{"compound": "initially bare tetragonal SrTiO3(001), TiO2-ended, after replacing 9.9 O per nm² by S", "system": "1.21 nm² cell", "method": "r²SCAN+rVV10", "remark": "a rebuilt layer, which a real surface needn't reach", "mean Bader charge on the unmodified surface, lifted Ti bonded to 3 added S [e]": 2.29, "average Bader charge after modification on lifted surface Ti bonded to 3 added S [e]": 1.97, "average length of the intact Ti–O back bonds before surface modification (lifted surface Ti bonded to 3 added S) [angstrom]": 1.917, "avg. Ti–O backbond length, post-modification (intact bonds only, raised surface Ti with 3 added S attached) [angstrom]": 1.860}
{"compound": "N-adsorbed NiSi(010) (14.2 atoms/nm² on the bare surface, Pnma setting with b shortest)", "system": "lateral cell area of 1.13 nm²", "method": "r²SCAN+rVV10", "remark": "a rebuilt layer, which a real surface needn't reach; the starting surface has a lower form", "initial mean Bader charge of surface Ni later bonded to 1 added N [e]": -0.39, "mean atoms-in-molecules (AIM) Bader charge after the modification for surface Ni having 1 added N in its coordination shell [e]": -0.31, "avg. Ni-Si back bond length, surface before modification, intact bonds, surface Ni with 1 added N [angstrom]": 2.362, "avg. Ni-Si back bond length, modified surface, intact bonds, surface Ni with 1 added N [angstrom]": 2.349}